Computed values

We ran HISS on an O vacancy with added N near the interface of Al2O3 on cation-terminated In0.5Ga0.5As(001) (0.1 Å into the In0.5Ga0.5As from interface 1, the upper cation-terminated (001) face of In0.5Ga0.5As against Al2O3) (remark: one site in one model; a metastable level in HSE06; includes a wider rearrangement of the stack; the same calculation in HSE06 missed its lab check) and found that its E_t − E_v (+1/0), In₀.₅Ga₀.₅As is 0.63 eV and its E_t − E_v (0/-1), In₀.₅Ga₀.₅As is 0.39 eV.